{"formula": "HgZn3Se2Te2", "sg": "P3m1", "case": "-1.5% uniaxial strain along [11-20]", "xc": "SevenNet-0+D3(BJ) (machine-learned potential)", "lowest optical phonon at the zone centre (negative if imaginary) [cm⁻¹]": 21.94}
{"formula": "InTaO4", "sg": "C2/m", "xc": "DFT-r2SCAN", "lowest optical phonon at the zone centre (negative if imaginary) [cm⁻¹]": 69.05, "mean electronic relative permittivity": 3.921, "long-wavelength refractive index (mean over directions)": 1.980}
{"formula": "strontium monoaluminate (SrAl2O4)", "sg": "#5", "case": "+1.5% biaxial strain in the (010) plane", "xc": "DFT-r2SCAN", "lattice constant a [Å]": 9.109, "lattice constant b [Å]": 5.000, "lattice constant c [Å]": 8.629, "density [g/cm³]": 3.482, "mean distance to the nearest neighbour [Å]": 1.863, "shortest distance from Sr to its first shell of neighbours [Å]": 2.520}
{"formula": "CsK3Cl4", "sg": "Cmmm", "xc": "DFT-r2SCAN", "static permittivity": 5.4}